DFT results

G-phase Al$_{12}$Mn, Tl on the Al site, 4.17% Tl
functional: HSE06 hybrid DFT
electronic DOS in a window of about ±0.4 eV centered on the Fermi energy: 0.241 states/eV per atom

rocksalt zirconium carbide, Ca on the Zr site, 1 in 16
functional: BEEF-vdW
electronic DOS in a window of about ±0.4 eV centered on the Fermi energy: 0.249 states/eV per atom

trigonal dititanium carbide (R$\bar{3}$m), P on the C site, 1 in 12
functional: DFT-LDA
electronic DOS in a window of about ±0.4 eV centered on the Fermi energy: 0.677 states/eV per atom

Ca2Zn3In (Cm), Ga substituting for In, 1 in 4
functional: HISS
electronic DOS in a window of about ±0.4 eV centered on the Fermi energy: 0.362 states/eV per atom